Simulation summary

the Mo((CH3)3CN)2(N(CH3)2)2/O3 thermal ALD process for Mo on Mo(111) (doses: 10 Pa for 2 s then 100 Pa for 10 s, with 5 s purges) was studied in a mean-field microkinetic model on optB88-vdW//rev-vdW-DF2 (worse than guessing on published processes) (remark: this model missed its lab check; the model has no sink for the precursor's carbon, so any that stays limits growth; saturation is unsure, as dense layers rebuild the surface), where its lowest temperature of the ALD window (scanned from 50 to 400 °C) equals 400 °C.